Calculated properties

crystal  system  functional  remark  Ga 2p3/2 core ionization energy (relative to the vacuum level of the surface with no adsorbate, calibrated using one experimental peak) [eV]
clean GaN(10-10)  surface Ga atom (bonded to 3 N, and to Cl of the adsorbate; level with the adsorbate-free surface's top heavy atom; one of 2 alike) beside intact adsorbed HfCl4, adsorption density 1.01 nm⁻²  r2SCAN ΔSCF on r2SCAN+rVV10 geometries  its lab check passed, but had no case like this; its calibration, in a metal, may not carry over  1121.97